r²SCAN+rVV10 gives Cr2OSI2 in Pmm2 an a-axis lattice constant of 3.558 Å, a cell length b of 4.418 Å, a lattice parameter c of 8.857 Å, a ρ_calc of 4.841 g cm⁻³, a nearest-neighbor distance averaged over all atoms of 2.367 Å and a minimum first-shell coordination distance d_min of Cr of 2.158 Å.